| crystal | space group | case | functional | remark | result |
|---|---|---|---|---|---|
| amorphous In-Ga-O with In:Ga = 1:5 | - | O atom (bonded to 3 Ga at 1.81 to 2.00 Å), defect-free, melt-quenched sample 7 | HSE06 on r²SCAN geometries | such values missed their lab check; a learned potential made the glass | ¹⁷O quadrupolar coupling constant C_Q 5.18 MHz |
| low-density a-InGaZnO4 model with ρ = 5.53 g·cm⁻³ | - | O atom (neighbours Ga at 1.83 Å (which has 4 O), Ga at 1.83 Å (2 O), Zn at 2.00 Å (4 O); 2.89 Å from the defect) at an O vacancy holding one H (charge 0; as H on metal; the missing O was bonded to 1 Ga and 2 Zn; nearest metals Zn at 1.6 Å, Zn at 1.8 Å, Ga at 2.2 Å, Zn at 3.3 Å and Ga at 3.3 Å) | HSE06 on r²SCAN geometries | a learned potential made the glass; this form is never the stable one in HSE06 | atomic s spin population ρs in the PAW sphere 0.005 electrons; α minus β p-electron population in the atom's PAW sphere 0.068 electrons |
| α-cristobalite SiO2(101) with 4.9 single silanols per nm² | - | band of the torsion of OH bonded to Si (mixed with the skeletal bend at C bonded to three C and Ru; one mode per cell) at the reacting site after the step O-H* + Ru(EtCp)(dmpd) → O-Ru(dmpd)* + EtCpH (dmpd = 2,4-dimethylpentadienyl), 1.6 nm² cell | r²SCAN+rVV10 | the product may have lower forms; less sure, as it couples to atoms that were held | portion of the band attributable to the stated motion 38 % |
| MoC (molybdenum monocarbide) | P-6m2 | zinc impurity atoms dissolved, chemical-potential range limited by precipitation of the pure elements or by vacancies forming spontaneously, without other compounds as competing phases | PBEsol on r²SCAN geometries | the same calculation in r2SCAN missed its lab check; this route is in doubt | equilibrium activation energy for diffusion by the Mo vacancy mechanism, relative to its most stable site (Mo-rich limit) 8.70 eV; C-rich equilibrium activation enthalpy of diffusion via V_Mo, with its most stable site as the zero of energy 8.25 eV |
| the reaction MoCp(CO)2(NO)* → MoCp(CO)2* + NO* on Mo(110) precovered with 9.1 CO per nm² | - | 1.75 nm² cell | optB88-vdW//rev-vdW-DF2 | the same calculation in rev-vdW-DF2 missed its lab check on clean surfaces' barriers; the barrier may be too high, as the path starts above the reactants' lowest state; the saddle has no imaginary mode on a rigid slab; a lower path, on which other bonds change too, may exist; any barrier to entering the layer is left out | saddle-point energy with respect to the gaseous reactant -3.13 eV |
| amorphous In-Ga-O with In:Ga = 1:1 | - | O atom (bonded to 3 In and 1 Ga; 3.30 Å from the defect) at interstitial H (charge -1; as a hydroxyl; nearest metals Ga at 2.3 Å, Ga at 2.6 Å, In at 2.6 Å, Ga at 2.6 Å and In at 2.7 Å) | HSE06 on r²SCAN geometries | such values missed their lab check; a learned potential made the glass; metals trap two of the electrons, and in HSE06 such forms are almost never as stable as charge +1; includes a lasting rearrangement of the glass | ¹⁷O quadrupolar coupling constant C_Q 1.81 MHz |
| a free-standing (0001) film of 6 cation layers cut from wurtzite (P63mc) GaN | - | 2×2 cell, with 4 × (Cl⁻ added on the positive face and H⁺ added on the negative face) per 35 Å² cell | r²SCAN+rVV10 | not checked against measurements; the relaxation didn't fully converge | average bond length of NH coordinated to 3 cations on the negatively polarized surface 1.95 Å; mean q_Bader of NH bound to 3 cations (P− surface) -1.17 e |
| Zr grain-boundary diffusion in fcc Rh along the Σ5 (210)[001] symmetric tilt boundary | - | - | GGA-PBEsol | the same calculation in r2SCAN missed its lab check | substitutional Zr energy relative to the most stable Zr site there 0.00 eV; ΔE(Zr_Rh–V_Rh) vs. the lowest-energy Zr configuration there 0.17 eV; ΔE of the Zr interstitial or interstitialcy vs. the most stable Zr configuration there 1.08 eV |